Computed values

Formula & System & Functional & Remark & Stable net charge throughout the forbidden gap of the 4H polytype of SiC [e] \\
\hline
C dangling bond (backed by three Si, a C adatom over a second-layer C) with added H near the interface of nitrided SiO2 on the polar faces of 4H-SiC & 0.4 Å into the amorphous SiO2 from interface 1, the Si face, (0001), of 4H-SiC against nitrided SiO2 & r2SCAN meta-GGA & one site in one model; shallow levels aren't counted; a lower structure may be missing & 0.00 \\